Simulation summary

1. ScTiCo2 (space group P4/mmm): r²SCAN mean Bader charge (Sc) 1.44 e, mean Bader charge (Ti) 1.28 e, mean Bader charge (Co) -1.36 e